Simulation summary

* monoclinic ZrO2 in P21/c, Ca on Zr's site next to Ge on Zr's site, charge -2, atom: Ge with 6 O at 1.82 to 2.08 Å, part of the defect: DFT-r2SCAN Bader charge of Ge (ground state) 2.48 e
* complex formation in water (C2H5NO2 + [Hf(OH)6]²⁻ → [Hf(C2H3NO2)(OH)4]²⁻ + 2 H2O), ligand, in any protonation state: acetohydroxamate: PBE0-D3(BJ)/SMD//B3LYP-D4 with 12 explicit outer waters (remark: not checked against measurements, and ωB97M-V/SMD's mean absolute error on binding constants is 2.5 log units; a structure keeps a stray imaginary mode) log10 of the equilibrium constant at 25 °C 5.8
* reaction Ta((CH3)3CN)(N(CH3)2)2* → Ta((CH3)3CN)(N(CH3)2)* + N(CH3)2* on N-terminated ε-TaN(10-11): optB88-vdW//rev-vdW-DF2 (remark: the same calculation in rev-vdW-DF2 missed its lab check) activation barrier from the adsorbed reactant 0.93 eV
* Si3N4 on the polar faces of Al0.25Ga0.75N, Al atom (bonded to 3 N at 1.86 to 1.90 Å and 1 Se at 2.38 Å; bonded to the added Se; 1.0 Å into the Al0.25Ga0.75N from the interface at the metal face (0001) of Al0.25Ga0.75N) at an N dangling bond (backed by two Si and one Al) with Se in place of the N (charge +2; 1.4 Å into the amorphous Si3N4 from the interface at the metal face (0001) of Al0.25Ga0.75N) in a stack: PBEsol ΔSCF on HSE06 geometries (remark: atoms' shifts narrowly missed their lab check; one small model of the interface; includes a wider rearrangement of the stack; its carriers may lie in a trap of the stack's own; a bond of the stack has broken; the frozen core made Al's shifts 12% off in test molecules) core-level Al 2p binding-energy shift (relative to the same atom without the defect) 0.35 eV, initial-state part of the Al 2p shift (relative to the same atom without the defect) 0.50 eV, final-state (screening) part of the Al 2p shift (relative to the same atom without the defect) -0.15 eV
* N2O on Cl/Ir(111) at an Cl precoverage of 7.8 atoms/nm², 1.03 nm² cell: RPBE//rev-vdW-DF2 (remark: the same calculation in rev-vdW-DF2 missed its lab check on clean surfaces; the search may have missed a lower arrangement of the layer) adsorption energy (negative if bound) 0.06 eV
* amorphous InGaZnO_x (In/Ga/Zn molar ratio 2/1/1), In atom (neighbours O at 2.11, 2.12, 2.14, 2.16 and 2.36 Å; nearest metal Ga at 2.98 Å; 2.35 Å from the defect) at an O vacancy with one H 2.3 Å away (charge 0; as H on metal; the missing O was bonded to 4 In; the metals nearest to the vacant site are In at 1.9 Å, In at 2.3 Å, In at 2.6 Å, In at 2.8 Å and In at 3.5 Å): HSE06 on r2SCAN geometries (remark: a learned potential made the glass; this form is never the stable one in HSE06) net s spin on the atom (in its PAW sphere) 0.008 electrons, net p spin on the atom (in its PAW sphere) 0.009 electrons, net d spin on the atom (in its PAW sphere) 0.004 electrons
* the reaction Mo(CH2CHCH2)Cp(CO)2* → Mo(CH2CHCH2)Cp(CO)* + CO* on Mo(111): rev-vdW-DF2 Mo-C distance in the transition state (breaking bond) 3.14 Å, magnitude of the transition state's imaginary frequency (rigid slab) 89 cm-1, net Bader charge on the adsorbate in the transition state -3.03 e, zero-point correction to the forward barrier -0.08 eV
* tetragonal barium titanium oxide in P4mm, #99, Pt_Ti: DFT-r2SCAN (remark: the perfect host is probably unstable at 0 K) Bader charge of the Pt atom (defect charge +3) 2.04 e, Bader charge of the Pt atom (defect charge +2) 1.93 e, Bader charge of the Pt atom (defect charge +1) 1.78 e, Bader charge of the Pt atom (defect charge 0) 1.61 e, Bader charge of the Pt atom (defect charge -1) 1.32 e, Bader charge of the Pt atom (defect charge -2) 0.99 e
* amorphous In-Zn oxide (In:Zn = 2:1), O atom (neighbours In at 2.18 Å (which has 6 O), In at 2.18 Å (5 O), In at 2.19 Å (6 O), In at 2.30 Å (6 O)), defect-free, quenched sample 1, 1 eV broadening, energy scale calibrated to ZnO's measured peak: r2SCAN with half a core hole (remark: such values missed their lab check; a learned potential made the glass) onset of the O K-edge absorption (where the cross-section reaches 0.25 Mb) 531.68 eV, centroid of the O K-edge absorption (over 528 to 548 eV) 538.03 eV, peak energy of the O K-edge absorption (1st of 3 peaks) 534.0 eV, peak energy of the O K-edge absorption (2nd of 3 peaks) 538.2 eV, peak energy of the O K-edge absorption (3rd of 3 peaks) 547.0 eV
* wurtzite aluminum nitride in P63mc, #186, Cr_Al, charge +2, spin 1/2, about Cs symmetry, nucleus: Al with 4 N at 1.87 to 1.97 Å, 3.16 Å from the atom with the most spin, mean of 2 alike: DFT-HSE06 (remark: the isotropic part lacks core polarization) isotropic ²⁷Al hyperfine coupling a 12.6 MHz, axial ²⁷Al hyperfine coupling b (A∥ = a + 2b) 1.40 MHz
* rutile germanium oxide, nearest-neighbor Ga_Ge–Si_Ge pair, charge +1, spin 1, about Cs symmetry, nucleus: O with 2 Ge at 1.86 to 1.87 Å and 1 Ga at 1.93 Å, 2.7 Å from the atom with the most spin, mean of 2 alike: DD-PBE0 on HSE06 geometries isotropic ¹⁷O hyperfine coupling a -1.43 MHz, axial ¹⁷O hyperfine coupling b (A∥ = a + 2b) -2.26 MHz, quadrupole coupling eQVzz/h of ¹⁷O 7.23 MHz, net spin on the atom (in its Voronoi cell) 0.028 electrons
* nickel disilicide in Fm-3m, #225, V_Ni–F complex, F next to 2 Si, one Si atom moved from its own site to a site of Ni: DFT-r2SCAN (remark: not checked against measurements) binding energy of interstitial F to the vacancy (positive if they attract, without zero-point energy) 0.92 eV, binding energy of interstitial F to the vacancy (positive if they attract, with zero-point energy) 0.90 eV
* α-cristobalite SiO2(101) at a hydroxyl coverage of 4.9 nm⁻² (one OH per silanol Si), reaction O-H* + Ge(OMe)4 → O-Ge(OMe)3* + MeOH (first ligand exchange), 1.63 nm² cell: HSE06-D3(BJ)//r2SCAN+rVV10 with a ωB97M-V cluster correction (remark: r2SCAN+rVV10 missed its lab check on barriers) activation barrier (from the adsorbed state) 0.96 eV, transition-state energy (relative to the separated reactants) -0.24 eV, reverse barrier (from the adsorbed products) 1.17 eV
* amorphous InGaZnO_x (In/Ga/Zn molar ratio 4/1/1), O atom (neighbours Ga at 1.83 Å (which has 4 O), Zn at 1.95 Å (4 O), In at 2.08 Å (6 O); 1.52 Å from the defect) at an O vacancy (charge +2; the missing O was bonded to 2 In and 1 Ga; nearest metals Ga at 2.2 Å, In at 2.3 Å, In at 2.4 Å, Zn at 3.0 Å and In at 3.0 Å), 1 eV broadening, energy scale calibrated to ZnO's measured peak: r2SCAN with half a core hole (remark: such values missed their lab check; a learned potential made the glass; includes a lasting rearrangement of the glass) onset of the O K-edge absorption (where the cross-section reaches 0.25 Mb) 532.07 eV, centroid of the O K-edge absorption (over 528 to 548 eV) 539.00 eV, peak energy of the O K-edge absorption (1st of 3 peaks) 536.3 eV, peak energy of the O K-edge absorption (2nd of 3 peaks) 541.6 eV, peak energy of the O K-edge absorption (3rd of 3 peaks) 546.4 eV
* bare (110) face of InP, surface In atom (bonded to 3 P, and to O of the adsorbate; 0.5 Å below the adsorbate-free surface's top heavy atom) beside intact adsorbed RuO4, coverage 0.68 per nm²: r2SCAN on r2SCAN+rVV10 geometries (remark: partly dissociated, with a bond stretched by over 18%; at best metastable, as a reacted form is lower) Bader charge of In (ground state) 1.03 e, Bader charge of In (with the core hole, counting its charge) 1.17 e
* h-BN in P63/mmc, C on N's site next to O on N's site, at the measured lattice, charge +1, spin 1/2, about Cs symmetry, nucleus: C with 3 B at 1.49 to 1.52 Å, part of the defect and with the most spin: r2SCAN on HSE06 geometries (remark: in a test radical the isotropic part was over 25% off the all-electron value) isotropic ¹³C hyperfine coupling a 66.1 MHz, axial ¹³C hyperfine coupling b (A∥ = a + 2b) 53.4 MHz